Simulation summary

At the LAK level, interstitial H in a stack of orthorhombic Hf0.5Zr0.5O2 between TiN(111) electrodes (2.6 Å inside the electrode from interface 1, 6.3×10¹³ per cm²) (remark: one site in one model) shows a net Bader charge of the H atom of -0.45 e.

At the r²SCAN on r²SCAN+rVV10 geometries level, the reaction Ta-N + H2O → Ta-OH + H-N of one molecule with one Ta-N bond in amorphous Ta3N5 (at one 1.93 Å bond picked for a low transition state and for a low product, with the attacked Ta bonded to 6 N, and the leaving N to 2 Ta at an angle of 145° to the bond) (remark: the same calculation in r2SCAN+rVV10 missed its lab check on reaction energies; a learned potential made the glass; other bonds change too; the search is unsure in glasses with a metal; the attacked bond doesn't fully break) shows a reaction energy relative to the gas-phase molecule and the pristine glass (negative = exothermic) of -1.29 eV.